Relaxed structures from a DFT study of a Si vacancy near the interface of HfO2/SiO2 on Si(110)

They can include metastable forms and reference structures, such as a clean host or a free molecule. Learned potentials proposed many of the starting structures, and made any amorphous part.

A periodic cell (H4Hf34O130Si121, charge -2), relaxed in r2SCAN:
289
Lattice="10.8885 0 0 0 11.549 0 -0.6497 0.8591 35.8661" pbc="T T T"
Si 2.491 5.856 0.22
Si 6.812 7.974 0.313
Si 2.637 9.87 0.304
Si 6.841 3.964 0.383
Si 8.112 5.992 0.362
Si 1.264 7.912 0.353
Si 7.995 10.047 0.361
Si 2.672 2.153 0.508
Si 1.317 0.239 0.602
Si 6.593 0.389 0.554
Si 8.199 2.067 0.579
Si 1.198 3.963 0.687
Si 4.029 5.969 2.096
Si 5.42 7.894 2.241
Si 5.458 4.071 2.316
Si 10.789 7.919 2.305
Si 4.003 9.805 2.271
Si 9.401 9.863 2.292
Si 5.296 0.226 2.442
Si 4.029 2.183 2.391
Si 9.427 5.963 2.364
Si 10.828 0.188 2.474
Si 9.514 2.131 2.498
Si 10.811 4.064 2.638
Si 2.668 5.982 4.102
Si 1.254 7.891 4.23
Si 6.742 7.852 4.228
Si 2.619 9.805 4.21
Si 8.042 9.813 4.222
Si 1.303 0.204 4.333
Si 6.753 0.233 4.298
Si 2.62 2.172 4.259
Si 6.763 4.075 4.286
Si 8.152 2.166 4.408
Si 8.188 5.946 4.366
Si 1.317 4.104 4.544
Si 5.305 4.072 6.138
Si 3.943 6.007 6.09
Si 5.326 7.896 6.102
Si 3.983 9.824 6.137
Si 9.379 9.817 6.148
Si 5.321 0.211 6.153
Si 10.727 0.194 6.17
Si 3.956 2.132 6.168
Si 10.756 7.906 6.158
Si 9.626 2.275 6.336
Si 9.634 5.851 6.313
Si 0.615 4.087 6.919
Si 2.316 2.307 7.863
Si 2.339 5.827 7.851
Si 1.24 0.21 8.014
Si 1.251 7.916 8.043
Si 6.63 7.875 8.035
Si 6.65 0.23 8.069
Si 8.047 2.141 8.109
Si 6.664 4.057 8.056
Si 8.041 5.981 8.054
Si 2.59 9.837 8.059
Si 7.967 9.812 8.062
Si 10.667 11.755 9.841
Si 5.167 0.279 9.9
Si 3.712 2.227 9.861
Si 5.237 4.038 9.943
Si -0.082 4.07 9.862
Si 3.743 5.872 9.878
Si 9.416 5.948 9.942
Si 5.15 7.834 9.887
Si -0.165 7.901 9.939
Si 9.415 2.184 10.031
Si 3.901 9.84 10.01
Si 9.344 9.82 9.962
Si 6.608 7.85 11.737
Si 1.089 11.748 11.725
Si 2.311 2.204 11.798
Si 6.79 4.025 11.771
Si 8.038 6 11.793
Si 1.211 7.87 11.848
Si 6.579 11.814 11.791
Si 2.479 5.913 11.919
Si 7.924 9.828 11.866
Si 2.482 9.854 11.941
Si 8.064 2.063 11.958
Si 0.928 4.074 12.023
Si 5.321 4.095 13.508
Si 5.101 0.444 13.58
Si 3.773 2.344 13.56
Si 5.308 7.997 13.649
Si 3.998 5.993 13.747
Si -0.139 7.795 13.734
Si 4.046 9.93 13.719
Si -0.195 11.705 13.661
Si 9.235 5.988 13.801
Si 9.397 9.689 13.766
Si 9.173 1.906 14.086
Si 10.421 3.987 14.117
O 1.163 11.797 14.672
H 5.841 0.704 14.821
H 8.28 6.229 14.924
O 6.277 8.314 14.959
O 3.222 2.769 15.111
O 5.569 3.958 15.196
O 0.759 7.866 15.165
O 8.689 9.345 15.245
O 3.427 5.473 15.26
O 8.206 1.464 15.405
O 3.799 9.737 15.365
O 0.22 4.219 15.662
Si 4.033 4.032 15.802
Si 7.216 9.216 15.895
O 6.781 10.769 16.136
Si 1.175 11.536 16.245
O 0.33 10.174 16.484
Si 7.562 0.573 16.601
Si 0.85 8.641 16.559
Si 3.379 9.922 16.88
O 0.451 1.187 16.995
O 2.617 11.355 16.954
Si -0.154 4.503 17.184
O 2.35 8.69 17.184
O 7.159 8.475 17.333
O 3.977 3.931 17.413
O 9.386 5.399 17.364
O 6.487 1.409 17.523
O 8.729 11.647 17.645
O -0.094 7.987 17.679
O 1.041 5.247 18.008
O 10.381 3.192 18.071
O 4.471 9.922 18.09
Si 0.438 1.941 18.393
Si 8.618 5.754 18.711
O 7.025 5.871 18.652
O 1.902 2.317 19.01
Si 6.484 1.799 19.095
Hf 6.824 7.936 19.147
O 8.945 7.33 19.182
Si 10.45 7.998 19.23
O 7.282 3.161 19.343
Hf 3.615 3.714 19.316
Hf 9.096 11.138 19.479
O -0.136 1.014 19.639
Si 1.226 5.549 19.606
Si 4.184 9.479 19.637
O 4.974 2.059 19.742
O 4.744 7.904 19.659
O 2.814 5.586 19.854
O 7.676 9.624 19.871
O 7.229 0.616 19.974
O 0.554 6.984 20.002
O 10.347 9.44 19.967
O 8.972 4.988 20.099
O 2.689 9.784 20.126
O 0.56 4.374 20.496
O 4.994 4.769 20.49
Hf 6.971 4.55 20.72
O 5.181 10.129 20.735
O 6.664 6.712 21.018
Hf 1.587 1.473 21.061
O 2.97 2.96 21.135
Hf 4.461 6.628 21.395
O 9.006 11.291 21.532
Hf 6.88 10.754 21.579
O 3.153 12.028 21.771
Hf 10.073 4.677 21.927
Hf 4.567 2.103 21.957
O 3.066 7.96 22.02
O 0.7 11.198 21.988
O 6.366 3.058 22.06
O 9.52 7.433 22.093
Hf 2.464 9.995 22.129
Hf 9.963 9.427 22.218
O 8.046 5.019 22.54
O 7.768 9.203 22.583
O 5.641 12.008 22.62
O 9.434 2.878 22.678
O 1.001 2.156 22.832
O 3.384 5.572 22.799
Hf 7.702 7.122 22.809
O 0.92 8.778 22.941
O 0.501 5.552 23.007
O 5.578 7.404 23.106
Hf 10.122 0.876 23.224
Hf 1.768 6.982 23.454
O 3.743 2.882 23.721
Hf 7.566 2.922 23.741
O 3.768 10.024 23.751
O 8.228 0.989 23.906
O 9.767 10.486 23.884
O 5.968 4.686 24.448
Hf 4.001 4.823 24.529
Hf 4.857 8.496 24.617
O 6.274 10.129 24.626
Hf 4.963 11.684 24.569
Hf 1.895 2.284 24.743
O 6.04 1.882 24.794
O 8.323 6.74 24.755
O 3.313 7.126 24.84
O 0.18 1.13 25.011
O 3.123 0.766 25.261
O 2.068 4.268 25.27
O 0.674 6.808 25.371
Hf 8.268 10.547 25.405
O 7.952 3.528 25.641
Hf 7.144 5.454 26.015
O 5.855 7.088 25.999
O 9.709 9.229 26.002
Hf 9.788 7.347 26.125
O 8.871 12.028 26.493
O 3.887 5.408 26.647
O 4.494 9.237 26.604
O 5.267 11.809 26.634
Hf 6.444 2.347 26.738
Hf 1.744 5.665 26.804
O 1.592 2.043 26.893
O 7.363 9.825 27.064
Hf -0.108 12.062 27.056
O 4.402 2.566 27.189
O 8.574 6.143 27.332
Hf 3.254 0.796 27.419
O 6.228 4.279 27.406
O 1.74 10.834 27.387
Hf 4.452 7.334 27.462
O 0.141 4.665 27.571
O 2.438 7.536 27.615
Hf 5.722 10.2 27.919
O -0.138 7.427 27.992
Hf 1.12 9.037 28.283
Hf 4.398 4.175 28.435
O 6.827 1.656 28.517
O -0.436 1.755 28.486
O 2.459 4.543 28.473
O -0.505 10.445 28.48
Hf 1.034 3.036 28.729
O 5.364 8.494 28.933
Hf 9.774 5.681 28.987
O 4.899 6.056 29.03
O 4.304 11.438 29.017
O 2.639 1.829 29.267
O 8.037 11.288 29.639
O 8.267 4.612 29.725
Si 9.503 10.634 29.842
Si 7.322 1.159 29.962
O 0.211 4.371 30.128
O 1.734 8.955 30.09
O 4.693 3.295 30.324
O 9.206 9.172 30.359
Hf 4.121 1.141 30.605
O 8.36 2.184 30.626
Hf 5.369 7.211 30.646
O 9.744 6.745 30.651
O 6.046 0.909 30.911
O -0.484 11.489 30.863
Si 8.195 3.734 31.075
O 7.232 7.54 31.06
Si 8.795 7.898 31.244
O 4.001 8.397 31.36
Si 2.406 8.471 31.509
O 0.452 2.314 31.56
Si 0.083 3.901 31.699
Si 5.21 4.037 31.735
O 4.846 5.587 31.709
O 6.811 3.898 31.877
O 1.826 7.016 31.911
Si -0.195 0.908 32.113
O 9.419 4.077 32.103
O 3.337 11.742 32.115
O 1.149 4.633 32.655
O 2.018 9.498 32.679
O 4.465 3.092 32.834
O 9.023 8.317 32.784
O 9.34 1.161 32.946
O 0.911 11.793 33.056
Si 1.325 6.172 33.198
Si 2.316 11.016 33.153
O -0.16 6.584 33.638
Si 9.65 7.673 34.118
Si 9.068 1.17 34.545
Si 4.423 3.069 34.483
O 2.307 6.39 34.476
O 2.788 10.955 34.701
O 2.873 3.09 34.936
O 8.511 6.898 34.947
O 8.28 11.346 34.913
O 5.117 1.704 35.023
O 8.274 2.515 34.984
O 5.205 4.419 34.952
O -0.5 8.83 34.97
H 5.264 8.773 34.982
O -0.368 1.236 35.205
H -0.452 4.668 35.452

A periodic cell (H4Hf34O130Si121, charge -1, net moment 1 μB), relaxed in r2SCAN:
289
Lattice="10.8885 0 0 0 11.549 0 -0.6497 0.8591 35.8661" pbc="T T T"
Si 6.737 8.061 0.238
Si 6.79 4.015 0.34
Si 2.408 5.861 0.321
Si 8.011 6.067 0.293
Si 1.195 7.93 0.339
Si 2.522 9.923 0.262
Si 7.957 10.108 0.338
Si 6.559 0.454 0.528
Si 1.24 0.32 0.58
Si 8.177 2.136 0.584
Si 2.611 2.224 0.578
H 10.805 3.929 0.622
Si 1.234 4.057 1.297
Si 4.02 6.028 2.091
Si 9.362 5.957 2.237
Si 5.355 7.976 2.162
Si 3.905 9.835 2.2
Si 5.401 4.1 2.269
Si 10.697 7.921 2.264
Si 9.358 9.915 2.264
Si 5.25 0.197 2.391
Si 10.71 0.306 2.425
Si 4.038 2.172 2.397
Si 9.543 2.355 2.467
Si 1.206 4.058 3.77
Si 2.604 5.973 4.043
Si 8.025 6.028 4.141
Si 6.646 7.931 4.137
Si 1.26 0.217 4.231
Si 6.669 0.201 4.239
Si 8.004 2.131 4.194
Si 2.572 2.18 4.206
Si 6.696 4.093 4.218
Si 1.214 7.894 4.152
Si 2.566 9.816 4.158
Si 8.026 9.834 4.2
Si 10.76 4.075 5.883
Si 3.907 5.993 6.045
Si 9.389 5.993 6.048
Si 5.273 7.912 6.047
Si 5.276 0.22 6.113
Si 10.747 0.222 6.103
Si 3.935 2.167 6.116
Si 9.386 2.155 6.096
Si 5.292 4.089 6.099
Si 10.767 7.901 6.098
Si 3.932 9.837 6.091
Si 9.399 9.828 6.115
Si 1.198 4.067 7.928
Si 1.236 0.214 7.985
Si 6.649 0.229 8.018
Si 2.576 2.157 8.023
Si 8.028 2.157 8.04
Si 6.652 4.069 8.019
Si 2.582 5.971 8.011
Si 8.018 5.991 7.97
Si 1.239 7.914 8.02
Si 6.625 7.897 7.968
Si 2.588 9.838 8.031
Si 7.987 9.824 8.018
Si 10.704 11.743 9.825
Si -0.145 4.085 9.931
Si 9.42 6.007 9.851
Si -0.131 7.93 9.926
Si 5.262 7.89 9.899
Si 9.356 9.829 9.938
Si 5.284 11.775 9.938
Si 9.413 2.141 9.96
Si 3.897 2.158 9.977
Si 5.324 4.041 9.968
Si 3.919 5.937 9.982
Si 3.93 9.84 9.989
Si 6.707 7.881 11.739
Si 1.13 11.744 11.713
Si 2.376 2.183 11.811
Si 6.859 4.031 11.782
Si 8.102 6.002 11.755
Si 1.254 7.882 11.837
Si 6.677 11.788 11.826
Si 8.127 2.073 11.942
Si 2.553 5.949 11.943
Si 8.034 9.833 11.905
Si 2.536 9.857 11.932
Si 1.028 4.083 12.032
Si 5.376 4.103 13.509
Si 5.159 0.45 13.584
Si 3.828 2.35 13.571
Si 5.387 8.007 13.641
Si -0.063 7.793 13.747
Si 4.107 9.931 13.716
Si -0.12 11.712 13.669
Si 4.066 6.009 13.77
Si 9.293 6.006 13.764
Si 9.491 9.692 13.806
Si 9.235 1.901 14.079
Si 10.452 3.998 14.103
O 1.244 11.839 14.654
H 5.861 0.721 14.843
H 8.304 6.225 14.859
O 6.361 8.328 14.932
O 3.28 2.785 15.108
O 5.629 3.959 15.188
O 0.842 7.813 15.162
O 3.5 5.483 15.271
O 8.763 9.338 15.261
O 8.255 1.476 15.378
O 3.867 9.715 15.352
O 0.256 4.232 15.626
Si 4.099 4.037 15.819
Si 7.279 9.225 15.901
O 6.847 10.784 16.092
Si 1.251 11.53 16.226
O 0.421 10.151 16.398
Si 0.923 8.619 16.549
Si 7.617 0.584 16.595
Si 3.448 9.909 16.875
O 2.694 11.347 16.924
O 0.505 1.153 16.99
Si -0.127 4.497 17.162
O 2.42 8.675 17.171
O 9.406 5.384 17.333
O 7.191 8.486 17.326
O 4.038 3.925 17.416
O 6.533 1.413 17.503
O 8.786 11.65 17.622
O -0.045 8 17.661
O 10.414 3.168 18.015
O 1.063 5.243 17.981
O 4.53 9.915 18.085
Si 0.473 1.927 18.381
O 7.049 5.876 18.621
Si 8.641 5.749 18.686
O 1.933 2.312 18.995
Si 6.51 1.795 19.086
O 8.979 7.326 19.144
Hf 6.849 7.931 19.15
Si 10.481 7.993 19.213
O 7.307 3.159 19.327
Hf 3.649 3.704 19.326
Hf 9.119 11.13 19.473
O -0.111 1.011 19.624
Si 1.247 5.532 19.587
O 4.769 7.894 19.647
Si 4.22 9.471 19.635
O 5.001 2.049 19.73
O 2.833 5.567 19.832
O 10.379 9.436 19.946
O 7.711 9.616 19.859
O 7.255 0.605 19.952
O 0.58 6.972 19.978
O 8.994 4.984 20.073
O 2.725 9.788 20.108
O 0.574 4.354 20.465
O 5.019 4.771 20.485
Hf 6.994 4.544 20.709
O 5.221 10.113 20.73
O 6.697 6.712 20.996
Hf 1.608 1.465 21.06
O 2.995 2.952 21.129
Hf 4.485 6.627 21.402
O 9.033 11.288 21.516
Hf 6.907 10.755 21.582
O 3.173 12.022 21.768
Hf 10.092 4.657 21.908
Hf 4.584 2.098 21.976
O 6.387 3.05 22.042
O 3.081 7.952 21.998
O 0.721 11.19 21.973
O 9.544 7.432 22.072
Hf 2.488 9.988 22.121
Hf 9.992 9.422 22.205
O 8.069 5.016 22.519
O 7.792 9.201 22.571
O 5.654 11.995 22.612
O 9.448 2.866 22.665
O 1.017 2.146 22.825
O 3.398 5.564 22.79
Hf 7.727 7.121 22.792
O 0.943 8.773 22.928
O 0.519 5.539 22.979
O 5.599 7.399 23.09
Hf 10.138 0.867 23.217
Hf 1.78 6.971 23.44
O 3.745 2.874 23.721
Hf 7.578 2.903 23.73
O 3.783 10.008 23.743
O 8.235 0.972 23.882
O 9.785 10.474 23.869
O 5.964 4.678 24.427
Hf 3.998 4.821 24.533
Hf 4.875 8.48 24.619
O 6.289 10.111 24.607
Hf 4.978 11.663 24.569
Hf 1.904 2.27 24.749
O 8.325 6.738 24.736
O 6.039 1.872 24.766
O 3.324 7.119 24.821
O 0.184 1.115 25.003
O 3.133 0.74 25.257
O 2.067 4.254 25.274
O 0.682 6.786 25.349
Hf 8.283 10.516 25.39
O 7.947 3.514 25.628
Hf 7.141 5.443 25.993
O 5.849 7.07 25.991
O 9.744 9.214 25.988
Hf 9.797 7.331 26.104
O 8.865 11.998 26.482
O 3.869 5.41 26.648
O 4.518 9.231 26.606
O 5.303 11.8 26.632
Hf 6.422 2.342 26.717
Hf 1.731 5.658 26.813
O 1.588 2.011 26.884
O 7.374 9.758 27.027
Hf -0.108 12.029 27.047
O 4.377 2.555 27.163
O 8.573 6.124 27.307
Hf 3.253 0.764 27.41
O 6.202 4.279 27.371
O 1.729 10.807 27.408
Hf 4.456 7.328 27.468
O 0.133 4.626 27.558
O 2.444 7.537 27.623
Hf 5.764 10.181 27.924
O -0.118 7.373 27.962
Hf 1.098 9.004 28.302
Hf 4.387 4.157 28.424
O -0.443 1.72 28.477
O 6.761 1.726 28.531
O 2.448 4.521 28.471
O 10.349 10.407 28.468
Hf 1.021 3.009 28.717
O 5.383 8.48 28.944
Hf 9.749 5.636 28.962
O 4.894 6.037 29.027
O 4.302 11.41 29.002
O 2.623 1.793 29.247
O 7.94 11.283 29.522
O 8.233 4.585 29.71
Si 9.394 10.595 29.778
Si 7.266 1.158 29.941
O 0.19 4.342 30.122
O 1.63 8.868 30.137
O 4.64 3.265 30.325
O 9.012 9.136 30.251
Hf 4.086 1.111 30.587
O 8.328 2.153 30.611
O 9.722 6.739 30.592
Hf 5.338 7.18 30.653
O 6.013 0.886 30.914
O 10.245 11.435 30.852
Si 8.147 3.705 31.059
O 7.197 7.455 31.146
Si 8.756 7.868 31.201
O 3.919 8.317 31.345
O 0.386 2.263 31.519
Si 2.331 8.405 31.552
Si 0.034 3.854 31.685
Si 5.154 4.012 31.732
O 4.797 5.561 31.703
O 6.757 3.855 31.86
O 1.74 6.981 32.041
Si -0.296 0.872 32.072
O 9.37 4.051 32.083
O 3.256 11.741 32.093
O 1.078 4.566 32.684
O 9.125 8.33 32.7
O 2.001 9.468 32.706
O 4.378 3.11 32.849
O 9.265 1.184 32.927
O 0.802 11.725 33.003
Si 2.236 11.009 33.124
Si 1.223 6.085 33.285
O -0.273 6.458 33.741
Si 9.592 7.653 34.08
Si 9.038 1.243 34.526
Si 4.328 3.134 34.494
O 2.165 6.264 34.603
O 2.693 11.012 34.682
O 8.338 6.985 34.828
O 5.14 4.476 34.926
H 5.169 8.912 34.921
O 8.301 11.403 34.94
O 8.221 2.571 34.975
O 2.787 3.211 34.995
O -0.548 8.79 34.95
O -0.376 1.376 35.138
O 5.012 1.769 35.051

A periodic cell (H4Hf34O130Si121), relaxed in r2SCAN:
289
Lattice="10.8885 0 0 0 11.549 0 -0.6497 0.8591 35.8661" pbc="T T T"
Si 2.388 5.86 0.245
Si 2.534 9.892 0.249
Si 8.052 6.008 0.339
Si 1.185 7.925 0.327
Si 6.736 7.987 0.315
Si 6.77 3.992 0.382
Si 7.91 10.071 0.377
Si 2.578 2.183 0.526
Si 1.236 0.266 0.568
Si 6.51 0.427 0.576
Si 8.136 2.1 0.569
Si 1.109 3.994 0.835
Si 3.924 5.971 2.13
Si 5.29 7.931 2.206
Si 3.871 9.826 2.227
Si 5.349 4.084 2.292
Si 9.389 5.975 2.337
Si 10.745 7.931 2.302
Si 9.364 9.878 2.28
Si 5.16 0.23 2.43
Si 3.914 2.214 2.432
Si 10.781 0.209 2.468
Si 9.466 2.149 2.488
Si 10.749 4.083 2.833
Si 6.646 0.178 4.24
Si 6.663 4.08 4.228
Si 2.609 5.977 4.188
Si 7.994 6.013 4.212
Si 1.212 7.893 4.224
Si 6.628 7.938 4.16
Si 2.562 9.814 4.211
Si 8.027 9.822 4.207
Si 1.256 0.219 4.327
Si 7.971 2.118 4.28
Si 2.548 2.193 4.352
Si 1.246 4.127 4.835
Si 5.305 4.078 6.139
Si 3.992 6.037 6.098
Si 9.314 5.962 6.126
Si 10.749 7.839 6.146
Si 5.324 7.941 6.095
Si 3.936 9.831 6.128
Si 9.368 9.819 6.147
Si 5.32 0.172 6.151
Si 10.712 0.266 6.159
Si 4.01 2.112 6.162
Si 9.325 2.21 6.183
Si 1.269 4.083 7.631
Si 1.233 0.22 8.007
Si 2.591 2.15 8.008
Si 2.614 5.978 8.01
Si 7.986 5.987 8.03
Si 1.243 7.905 8.046
Si 6.625 7.921 8.025
Si 6.636 0.195 8.075
Si 7.986 2.13 8.091
Si 6.636 4.058 8.07
Si 2.579 9.837 8.056
Si 8.003 9.818 8.073
Si -0.119 4.08 9.755
Si -0.178 11.746 9.85
Si 9.437 5.995 9.857
Si 5.241 7.894 9.931
Si 9.425 2.148 9.953
Si 3.872 2.165 9.999
Si 5.303 4.04 10.001
Si 3.907 5.934 10.012
Si -0.123 7.922 9.953
Si 3.902 9.838 10.027
Si 9.376 9.827 9.975
Si 5.252 11.768 9.967
Si 6.714 7.875 11.749
Si 1.126 11.744 11.737
Si 2.36 2.186 11.824
Si 6.857 4.03 11.796
Si 8.111 5.991 11.76
Si 6.68 11.798 11.835
Si 8.14 2.085 11.942
Si 1.011 4.084 11.948
Si 1.249 7.875 11.864
Si 8.033 9.834 11.925
Si 2.541 5.942 11.957
Si 2.521 9.854 11.97
Si 5.375 4.105 13.521
Si 5.158 0.463 13.593
Si 3.82 2.36 13.577
Si 5.392 8.004 13.651
Si 4.119 9.934 13.731
Si -0.124 11.717 13.688
Si 4.062 6.007 13.781
Si 9.277 6.008 13.779
Si -0.072 7.787 13.77
Si 9.492 9.693 13.831
Si 9.229 1.903 14.09
Si 10.434 4.003 14.095
O 1.244 11.858 14.658
H 5.848 0.749 14.854
H 8.277 6.218 14.865
O 6.373 8.325 14.932
O 3.275 2.791 15.111
O 5.627 3.958 15.193
O 0.843 7.797 15.172
O 3.5 5.484 15.278
O 8.765 9.334 15.279
O 8.247 1.481 15.379
O 3.892 9.711 15.362
O 0.25 4.242 15.609
Si 4.098 4.038 15.832
Si 7.277 9.227 15.914
O 6.844 10.789 16.077
Si 1.258 11.531 16.229
O 0.435 10.146 16.372
Si 7.614 0.583 16.603
Si 0.931 8.616 16.555
Si 3.458 9.91 16.885
O 2.704 11.348 16.916
O 0.503 1.141 16.999
Si -0.127 4.503 17.154
O 2.429 8.675 17.169
O 9.405 5.387 17.326
O 7.18 8.492 17.335
O 4.039 3.922 17.422
O 6.53 1.412 17.506
O 8.785 11.644 17.62
O -0.043 8.013 17.667
O 10.419 3.169 17.997
O 1.062 5.25 17.97
O 4.535 9.922 18.095
Si 0.473 1.93 18.384
O 7.05 5.88 18.619
Si 8.642 5.751 18.684
O 1.933 2.313 18.995
Si 6.51 1.797 19.091
O 8.981 7.328 19.142
Hf 6.85 7.931 19.165
Si 10.481 7.998 19.22
O 7.306 3.161 19.326
Hf 3.649 3.709 19.338
Hf 9.118 11.133 19.48
O -0.118 1.02 19.627
Si 1.247 5.535 19.58
Si 4.223 9.475 19.646
O 5.002 2.05 19.736
O 4.771 7.898 19.653
O 2.832 5.569 19.825
O 7.711 9.619 19.865
O 7.256 0.607 19.954
O 0.582 6.974 19.976
O 10.379 9.44 19.951
O 8.996 4.984 20.07
O 2.726 9.792 20.112
O 0.574 4.355 20.456
O 5.021 4.775 20.489
Hf 6.998 4.546 20.712
O 5.222 10.116 20.742
O 6.703 6.715 20.999
Hf 1.608 1.465 21.062
O 2.995 2.954 21.131
Hf 4.49 6.632 21.409
O 9.033 11.291 21.52
Hf 6.91 10.757 21.592
O 3.175 12.025 21.772
Hf 10.097 4.655 21.906
Hf 4.588 2.1 21.975
O 6.39 3.054 22.047
O 3.085 7.956 22.006
O 0.721 11.194 21.977
O 9.546 7.439 22.074
Hf 2.489 9.992 22.126
Hf 9.993 9.427 22.213
O 8.077 5.02 22.518
O 7.792 9.203 22.578
O 5.658 12.002 22.618
O 9.447 2.867 22.668
O 1.016 2.154 22.823
O 3.401 5.567 22.789
Hf 7.735 7.121 22.799
O 0.945 8.776 22.933
O 0.521 5.541 22.977
O 5.604 7.398 23.093
Hf 10.137 0.871 23.222
Hf 1.781 6.974 23.443
O 3.752 2.879 23.719
Hf 7.58 2.907 23.737
O 3.786 10.013 23.746
O 8.236 0.974 23.888
O 9.785 10.478 23.878
O 5.975 4.682 24.432
Hf 4.009 4.823 24.528
Hf 4.877 8.484 24.615
O 6.29 10.117 24.616
Hf 4.977 11.67 24.571
Hf 1.904 2.279 24.741
O 8.332 6.743 24.745
O 6.045 1.875 24.781
O 3.327 7.117 24.826
O 0.185 1.127 25.006
O 3.132 0.754 25.255
O 2.073 4.263 25.267
O 0.679 6.796 25.355
Hf 8.282 10.529 25.4
O 7.956 3.518 25.636
Hf 7.149 5.446 26.001
O 5.857 7.076 25.993
O 9.742 9.228 26.006
Hf 9.797 7.343 26.115
O 8.866 12.016 26.488
O 3.882 5.408 26.647
O 4.511 9.231 26.599
O 5.287 11.803 26.634
Hf 6.44 2.343 26.729
Hf 1.742 5.665 26.802
O 1.591 2.029 26.882
O 7.373 9.789 27.049
Hf -0.11 12.046 27.05
O 4.392 2.557 27.176
O 8.577 6.134 27.321
Hf 3.253 0.779 27.405
O 6.217 4.278 27.386
O 1.732 10.821 27.39
Hf 4.456 7.329 27.46
O 0.136 4.649 27.565
O 2.443 7.539 27.612
Hf 5.743 10.188 27.915
O -0.126 7.398 27.981
Hf 1.109 9.023 28.282
Hf 4.392 4.165 28.421
O -0.434 1.733 28.487
O 6.789 1.693 28.532
O 2.453 4.539 28.471
O 10.37 10.431 28.484
Hf 1.028 3.028 28.701
O 5.361 8.49 28.942
Hf 9.762 5.657 28.97
O 4.895 6.045 29.028
O 4.296 11.419 29.007
O 2.627 1.814 29.253
O 7.992 11.293 29.596
O 8.245 4.605 29.721
Si 9.449 10.616 29.816
Si 7.287 1.161 29.96
O 0.192 4.332 30.134
O 1.684 8.917 30.108
O 4.652 3.277 30.329
O 9.101 9.152 30.306
Hf 4.092 1.121 30.581
O 8.334 2.173 30.635
O 9.738 6.736 30.631
Hf 5.341 7.199 30.642
O 6.017 0.9 30.919
O 10.328 11.447 30.882
Si 8.157 3.728 31.069
O 7.205 7.481 31.096
Si 8.765 7.874 31.209
O 3.955 8.363 31.371
Si 2.363 8.448 31.523
O 0.397 2.281 31.606
Si 0.039 3.871 31.7
Si 5.168 4.032 31.725
O 4.8 5.579 31.71
O 6.769 3.885 31.873
O 1.77 7.009 31.977
Si -0.27 0.877 32.118
O 9.376 4.071 32.105
O 3.258 11.764 32.107
O 1.087 4.608 32.685
O 9.041 8.318 32.741
O 1.986 9.488 32.691
O 9.256 1.136 32.947
O 4.409 3.118 32.854
Si 2.25 11.018 33.131
O 0.817 11.754 33.09
Si 1.261 6.139 33.232
O -0.215 6.547 33.724
Si 9.583 7.663 34.094
Si 8.965 1.19 34.527
Si 4.356 3.112 34.486
O 2.228 6.331 34.542
O 2.731 10.972 34.692
O 8.389 6.922 34.892
O 8.185 11.369 34.935
O 8.152 2.531 34.963
O 2.818 3.158 34.993
O 5.147 4.459 34.957
O -0.612 8.82 34.992
H 5.221 8.779 34.963
O 5.042 1.751 35.058
O -0.489 1.303 35.224
H 10.231 4.714 35.714
